Compound  Symmetry  Method  Result
PdNi2Sn  P4/mmm  PET-OMat-S (machine-learned potential)  elastic constant C44 85.53 GPa; Poisson's ratio (Hill average) 0.323
Au₈AgZn₆  R-3  PET-OMat-S (machine-learned potential)  elastic constant C44 17.18 GPa; Poisson's ratio (Hill average) 0.397; longitudinal speed of sound in a polycrystal 2.983 km/s; transverse speed of sound in a polycrystal 1.233 km/s; elastic Debye temperature 158.8 K
Fe₁₃CoIr₂  P4/mmm  PET-OMat-S (machine-learned potential)  elastic constant C44 112.0 GPa; highest zone-centre vibration of the computed cell 302.0 cm⁻¹; energy of mixing from Fe13Ir3 and Fe13Co3 in the P4/mmm structure -2.124 meV/atom; Poisson's ratio (Hill average) 0.263; longitudinal speed of sound in a polycrystal 5.180 km/s; transverse speed of sound in a polycrystal 2.939 km/s
In₆AlN₇  R3m  PET-OMat-S (machine-learned potential)  elastic constant C44 51.40 GPa; Poisson's ratio (Hill average) 0.298; Vickers hardness (empirical estimate) 8.875 GPa